Simulation summary

Within BEEF-vdW on rev-vdW-DF2 geometries, an ordered monolayer of the phosphonic acid C18H39O3P (R-PO(OH)2 → RPO3H* + H*, R = octadecyl, H* on a surface anion) on bare tetragonal SrTiO3(001), TiO2-ended (coverage 2.2 molecules nm⁻², 2 per surface cell) (remark: this kind of calculation missed its lab check; such changes were mostly too negative) is found to have a WF shift vs. uncoated substrate (flat-band vacuum-level step) of -0.59 eV.